Simulation summary

Within transition-state theory on HSE06-D3(BJ)//r2SCAN+rVV10, the reaction O-SiH2Me* + O3 → O-SiH2(OOOMe)* (oxidant's insertion; following O-H* + SiH3Me → O-SiH2Me* + H2; the grafted Si is bonded to one O of the surface) on OH-terminated α-cristobalite SiO$_{2}$(101), 4.9 single SiOH/nm² (1.63 nm² cell) (remark: not checked against measurements; a lower path may exist; one determinant describes ozone poorly) is found to have a common logarithm of the barrier-crossing frequency per free site, in s⁻¹, from the gas at 1 Torr and 100 °C of -10.2, a common logarithm of the barrier-crossing frequency per free site, in s⁻¹, from the gas at 1 Torr and 200 °C of -7.7, a common logarithm of the barrier-crossing frequency per free site, in s⁻¹, from the gas at 1 Torr and 300 °C of -6.1, a common logarithm of the barrier-crossing frequency per free site, in s⁻¹, from the gas at 1 Torr and 400 °C of -4.9, a log k (base 10, s⁻¹) referenced to the adsorbed state, T = 100 °C of -2.4 and a log k (base 10, s⁻¹) referenced to the adsorbed state, T = 200 °C of 0.6.